[HSE06+D3(BJ)] niobium dioxyfluoride (NbO₂F) (#9): theoretical band gap = 3.91 eV [measured: NbO2F (ReO3 type, Pm-3m): optical gap = 3.1 eV (diffuse reflectance)]
[SevenNet-0 (machine-learned potential)] Cu2InGaSe4 (I-4), -1% uniaxial strain along [110]: energy relative to the unstrained cell = 0.363 meV/atom, uniaxial stress, positive in tension = -0.483 GPa
[PET-MAD-S 1.6 (machine-learned potential)] Al₄NPAs₂ (#111): bulk modulus = 95 GPa
[PBEsol] Al₂In₂NAsSb₂ (#42): elastic Debye temperature = 251.2 K